Calculated properties

| Crystal | Symmetry | Case | Method | Remark | Result |
|---|---|---|---|---|---|
| Ca2In2Bi3 | C2/m | (110) surface, 8.7 Å film | PET-OMAD-S (machine-learned potential) | doubtful | surface energy 0.45 J/m2 |
| Ag<sub>2</sub>CaZn<sub>2</sub> | I4/mmm | In<sub>Ag</sub> center, 1 in 10 | DFT (PBEsol) | - | density of states within about 0.4 eV of the Fermi level 0.434 states/eV per atom |
| NiAs-type IrSn | P6<sub>3</sub>/mmc | (100) surface, 10.0 Å film | DFT (PBEsol) | - | work function 4.76 eV |
| MoV | P4/nmm | - | DFT (PBEsol) | - | elastic Debye temperature 441.3 K |
| Ta3Mo5 | P4/mmm | V substituting for Mo (next to 2 Mo and 6 Ta), 1 in 20 | r2SCAN meta-GGA | - | lattice constant a 6.394 Å; lattice constant c 3.196 Å; mean distance from the doped site to its 8 nearest neighbours 2.765 Å; change in volume per atom -0.409 % |
| Cd<sub>7</sub>Se<sub>6</sub>Te | I-4m2 | Cl<sub>Se</sub> center (site 2 of 3), 1 in 12 | r2SCAN meta-GGA | doubtful | net spin moment of the cell 0.366 μB; largest spin moment on one atom 0.018 μB |
| SSe<sub>5</sub>Sn<sub>2</sub>Ta | Cm | atomically thin sheet, 1 layer | r2SCAN+D3(BJ) | - | cleavage energy 0.31 J/m2 |
| Cl<sub>6</sub>IrMn | C2 | - | DFT-LDA | doubtful: it includes the strain energy of another functional's geometry | formation energy -0.88 eV/atom |